- amorphous multicomponent oxide with In, Ga and Zn cations in a mole ratio of 2:1:1, O atom (bonded to 2 In and 2 Zn; 3.73 Å from the defect) at an O vacancy (charge 0; the missing O was bonded to 3 In and 1 Zn; nearest metals In at 1.8 Å, In at 2.0 Å, Zn at 2.1 Å, In at 2.6 Å and Ga at 3.3 Å): r2SCAN (remark: not checked against measurements; a learned potential made the glass; with the core hole its sign may differ) initial-state O 1s binding-energy shift (relative to its element's mean in the defect-free film) 0.40 eV, initial-state O 1s binding-energy shift (relative to the same atom without the defect) -0.19 eV
- gas-phase dissociation ScCl2(OEt)⁺ → ScCl2 + OEt⁺ (rearranged): ωB97M-V//ωB97X-D3(BJ) (remark: not checked against measurements; unsure, as CCSD(T) disagrees) dissociation energy at 0 K 1.40 eV